First-principles data

Within DFT (PBEsol), a Ru dopant on a Co site (RuCo) in hexagonal Co3Si in P6_3/mmc (1 in 18) is found to have a N(E) within ~0.4 eV of E_F of 1.346 states/eV per atom.

orthorhombic MnFe5Al6 in Cmmm was studied in DFT (PBEsol), where its wavenumber of the lowest-lying optical phonon at the Brillouin zone centre (negative if imaginary) equals 63.52 cm⁻¹.

The (0001) facet of hexagonal BaMg3 in P6_3/mmc (5.4 Å film) was studied in hybrid DFT (HSE06) (remark: doubtful), where its electron affinity (EA) equals 2.32 eV.

Within HSE12, the (101) facet of tetragonal VRu3Ge2 in P4/mmm (8.5 Å film) is found to have a calculated energy band gap of 0.00 eV.

A neutral Ga antisite on the Pd site (GaPd) in tetragonal LaPdGaN in P4/nmm (32-atom cell, from the pure elements) was studied in TM (remark: doubtful: it includes the strain energy of another functional's geometry), where its formation energy equals 0.41 eV.

The (010) facet of monoclinic Ga2SSeTe in Cm (3.9 Å film) was studied in hybrid DFT (HSE06), where its electron affinity (EA) equals 3.18 eV.

A neutral B-site vacancy (VB) in hexagonal Sc2HfB6 in P6/mmm (27-atom cell) was studied in HISS, where its N(E) within ~0.4 eV of E_F equals 0.235 states/eV per atom.

A Zn dopant on a Si site (ZnSi) in tetragonal CaLa2Si2 in P4/mbm (1 in 12) was studied in r²SCAN+SOC, where its N(E) within ~0.4 eV of E_F equals 0.534 states/eV per atom.

Within HSE12s, a neutral Mo-site vacancy (VMo) (14-fold site) in trigonal Hf5Mo5Ge6 in P321 (32-atom cell) is found to have a N(E) within ~0.4 eV of E_F of 0.466 states/eV per atom.

cubic lanthanum polonide (LaPo) in Fm-3m was studied in BEEF-vdW, where its atomic volume equals 37.4 Å3/atom.

A Br dopant on a Cl site (BrCl) (site 1 of 2) in rhombohedral Na2PbMnCl6 in R3 (1 in 24) was studied in DFT (r2SCAN), where its M_tot per cell equals 20 μB and its maximum spin magnetic moment on a single atom equals 4.569 μB.

A Sn dopant on a Si site (SnSi) in tetragonal BeAg2SiS4 in I-4 (1 in 5) was studied in hybrid DFT (HSE06), where its calculated largest spacing between adjacent energy levels near the Fermi level equals 2.942 eV and its calculated electronic gap between occupied and empty levels equals 2.942 eV.